First-principles data

HfTaN [Cmmm] (on the lattice of HfZrN) was studied in DFT-HSE06, where its theoretical E_gap equals 0.00 eV.
Within TASK, Ag2SrBaAs2 [P-3m1] is found to have a theoretical E_gap of 0.73 eV.